Q: What does r²SCAN+rVV10 give for Bi4Te3 [P-3m1]?
A: The shear modulus of elasticity is 12 GPa and the Young's modulus E is 32 GPa.

Task: estimate the r²SCAN result for Re5Ru2B4 [R-3m].
Answer: shear modulus of elasticity 206 GPa and Young's modulus E 519 GPa

Task: estimate the r²SCAN result for Sc3Zr3C2S4 [P-6m2].
Answer: shear modulus of elasticity 104 GPa and Young's modulus E 250 GPa

Task: estimate the r²SCAN result for Ta3Mn3SiB2 [P-62m].
Answer: shear modulus of elasticity 192.5 GPa and Young's modulus E 471 GPa

Q: What does PBE give for TmMg3 [R-3m]?
A: The shear modulus of elasticity is 8 GPa and the Young's modulus E is 23 GPa.

Q: What does PBE give for ErPt3Si [P4mm]?
A: The shear modulus of elasticity is 64.1 GPa and the Young's modulus E is 164 GPa.

Q: What does r²SCAN give for NbCrNi2Sn2 [P63/mmc]?
A: The shear modulus of elasticity is 64 GPa and the Young's modulus E is 166 GPa.

Q: What does r²SCAN give for PbHfO4 [P21212]?
A: The shear modulus of elasticity is 56 GPa and the Young's modulus E is 148 GPa.

Task: estimate the r²SCAN+rVV10 result for thortveitite-type Ca2As2O7 [C2/m].
Answer: shear modulus of elasticity 38 GPa and Young's modulus E 101 GPa

Q: What does r²SCAN give for NaAuSe [Cmcm]?
A: The shear modulus of elasticity is 6.8 GPa and the Young's modulus E is 18 GPa.

Task: estimate the r²SCAN result for Cu2TiAl [Fm-3m].
Answer: shear modulus of elasticity 67 GPa and Young's modulus E 175 GPa

Task: estimate the r²SCAN+rVV10 result for Tl3WO3F3 [P21].
Answer: shear modulus of elasticity 8 GPa and Young's modulus E 22 GPa